Calculated properties

amorphous InGaZnO4 cooled from the melt at 270 K/ps, O atom (bonded to 1 In, 1 Ga and 1 Zn; 2.67 Å from the defect) at interstitial H (charge -1; as H on metal; nearest metals Zn at 1.7 Å, In at 1.9 Å, Ga at 2.9 Å, In at 3.1 Å and Ga at 3.5 Å) | r²SCAN (remark: such values missed their lab check; a learned potential made the glass; usually not the lowest form at this charge; includes a lasting rearrangement of the glass; the sign means little, as η is near 1) | NQCC C_Q for ¹⁷O 4.70 MHz | EFG tensor asymmetry 1
In-Ga-Zn oxide (amorphous, 5:1:6 metal atomic ratio), O atom (bonded to 1 In and 3 Zn; 3.22 Å from the defect) at an O vacancy holding one H (charge +1; as H on metal; the missing O was bonded to 1 In, 1 Ga and 1 Zn; nearest metals Ga at 1.8 Å, In at 2.0 Å, Zn at 2.8 Å, In at 3.4 Å and Zn at 3.7 Å) | LAK on r²SCAN geometries (remark: such values missed their lab check; a learned potential made the glass) | NQCC C_Q for ¹⁷O -2.37 MHz
In-Ga-Zn oxide (amorphous, 2:1:1 metal atomic ratio), O atom (bonded to 2 In and 1 Zn; 3.07 Å from the defect) at an O vacancy (charge +2; the missing O was bonded to 2 In and 1 Ga; nearest metals In at 2.2 Å, Ga at 2.7 Å, Zn at 2.7 Å, In at 2.7 Å and Zn at 3.0 Å) | r²SCAN (remark: such values missed their lab check; a learned potential made the glass; the sign means little, as η is near 1) | NQCC C_Q for ¹⁷O -5.84 MHz | EFG tensor asymmetry 0.95
amorphous In-Ga-Zn oxide (In:Ga:Zn = 4:2:3), O atom (bonded to 1 In and 2 Zn at 1.89 to 2.13 Å), defect-free, quenched sample 3 | LAK on r²SCAN geometries (remark: such values missed their lab check; a learned potential made the glass) | NQCC C_Q for ¹⁷O 5.19 MHz
In-Ga-Zn oxide (amorphous, 2:1:2 metal atomic ratio), O atom (bonded to 2 In and 2 Zn; 3.98 Å from the defect) at an O vacancy (charge +2; the missing O was bonded to 2 Ga and 1 Zn; nearest metals Zn at 2.1 Å, Ga at 2.3 Å, Ga at 2.8 Å, Zn at 3.1 Å and In at 3.1 Å) | LAK on r²SCAN geometries (remark: such values missed their lab check; a learned potential made the glass) | NQCC C_Q for ¹⁷O 1.86 MHz
amorphous In-Ga-Zn oxide (In:Ga:Zn = 1:3:2), O atom (bonded to 1 In and 3 Zn; 2.38 Å from the defect) at interstitial H (charge +1; as a hydroxyl; nearest metals Ga at 2.4 Å, Zn at 2.5 Å, Zn at 2.8 Å, Zn at 2.9 Å and Zn at 2.9 Å) | HSE06 on r²SCAN geometries (remark: such values missed their lab check; a learned potential made the glass; the sign means little, as η is near 1) | NQCC C_Q for ¹⁷O 1.93 MHz
amorphous In-Ga-Zn oxide (In:Ga:Zn = 4:1:1), O atom (bonded to 3 In and 1 Zn; 3.22 Å from the defect) at an O vacancy holding one H (charge +1; as H on metal; the missing O was bonded to 2 In, 1 Ga and 1 Zn; nearest metals In at 2.1 Å, Ga at 2.1 Å, In at 2.2 Å, Zn at 2.4 Å and Zn at 3.4 Å) | LAK on r²SCAN geometries (remark: such values missed their lab check; a learned potential made the glass) | NQCC C_Q for ¹⁷O -3.24 MHz
In-Ga-Zn oxide (amorphous, 3:1:1 metal atomic ratio), O atom (bonded to 3 Ga; 3.51 Å from the defect) at interstitial H (charge -1; as H on metal; nearest metals Zn at 1.7 Å, In at 1.9 Å, Zn at 2.5 Å, Ga at 3.0 Å and In at 3.1 Å) | HSE06 on r²SCAN geometries (remark: such values missed their lab check; a learned potential made the glass; usually not the lowest form at this charge) | NQCC C_Q for ¹⁷O 6.27 MHz
amorphous ternary oxide containing indium and gallium in a mole ratio of 1 to 1, O atom (bonded to 1 In and 2 Ga at 1.81 to 2.30 Å), pristine, quenched model 2 | r²SCAN with semicore states (remark: such values missed their lab check; a learned potential made the glass) | NQCC C_Q for ¹⁷O 6.24 MHz
In-Ga-Zn oxide (amorphous, 1:1:2 metal atomic ratio), O atom (bonded to 1 Ga and 3 Zn; 3.21 Å from the defect) at interstitial H (charge -1; as H on metal; nearest metals Zn at 1.5 Å, In at 2.0 Å, In at 3.3 Å, Zn at 3.6 Å and In at 3.7 Å) | HSE06 on r²SCAN geometries (remark: such values missed their lab check; a learned potential made the glass; usually not the lowest form at this charge; includes a lasting rearrangement of the glass; the sign means little, as η is near 1) | NQCC C_Q for ¹⁷O -2.04 MHz
amorphous ternary oxide containing indium and gallium in a mole ratio of 3 to 1, O atom (bonded to 3 Ga; 2.85 Å from the defect) at an O vacancy (charge 0; the missing O was bonded to 1 In and 2 Ga; nearest metals Ga at 2.0 Å, In at 2.0 Å, Ga at 2.7 Å, Ga at 3.2 Å and In at 3.5 Å) | LAK on r²SCAN geometries (remark: such values missed their lab check; a learned potential made the glass) | NQCC C_Q for ¹⁷O 4.40 MHz
In2O3 (amorphous), O atom (bonded to 3 In; 2.59 Å from the defect) at interstitial H (charge -1; as a hydroxyl; nearest metals In at 2.6 Å, In at 2.7 Å, In at 2.7 Å, In at 2.8 Å and In at 2.9 Å) | r²SCAN (remark: such values missed their lab check; a learned potential made the glass; it may ionize in a larger cell; metals trap two of the electrons, and in HSE06 such forms are almost never as stable as charge +1) | NQCC C_Q for ¹⁷O 4.83 MHz | EFG tensor asymmetry 0.25
amorphous In-Ga-Zn oxide (In:Ga:Zn = 3:1:2), O atom (bonded to 1 In and 3 Zn; 3.34 Å from the defect) at interstitial H (charge +1; as a hydroxyl; nearest metals In at 2.6 Å, In at 2.7 Å, In at 2.8 Å, Ga at 2.8 Å and In at 2.9 Å) | r²SCAN (remark: such values missed their lab check; a learned potential made the glass; the sign means little, as η is near 1) | NQCC C_Q for ¹⁷O 1.95 MHz | EFG tensor asymmetry 0.93
In-Ga-Zn oxide (amorphous, 1:3:6 metal atomic ratio), O atom (bonded to 2 Ga and 1 Zn; 3.45 Å from the defect) at an O vacancy (charge +2; the missing O was bonded to 1 In and 2 Zn; nearest metals In at 2.3 Å, Zn at 2.6 Å, Zn at 2.9 Å, Zn at 2.9 Å and Zn at 3.1 Å) | HSE06 on r²SCAN geometries (remark: such values missed their lab check; a learned potential made the glass) | NQCC C_Q for ¹⁷O 4.93 MHz